Computed values

Q: What does r²SCAN on r²SCAN+rVV10 geometries give for a surface Si atom (bonded to 3 O, and to N of the adsorbate; 1.4 Å below the adsorbate-free surface's top heavy atom) beside reacted SiH(NMe2)3 (split into C4H13N2Si (on O) and C2H6N (on Si)) on dried amorphous SiO$_{2}$ surface with strained, exposed Si and a free OH density of 1.4 nm⁻² (coverage = 0.69/nm2) (remark: one small patch, and a learned potential made the glass; the surface is metastable, as it has a lower form; other products may be lower)?
A: The ground-state q$_{Bader}$(Si) is 3.20 e and the Bader charge of Si with the core hole (hole charge included) is 3.39 e.

Task: estimate the r²SCAN on r²SCAN+rVV10 geometries result for a surface Si atom (bonded to 3 Si, and to F of the adsorbate; 0.5 Å below the adsorbate-free surface's top heavy atom) beside intact adsorbed SiMe3F on bare Si(100), with buckled dimers (p(2×2)) (coverage 0.85 per nm²) (remark: at best metastable, as a reacted form is lower).
Answer: ground-state q$_{Bader}$(Si) -0.04 e and Bader charge of Si with the core hole (hole charge included) -0.67 e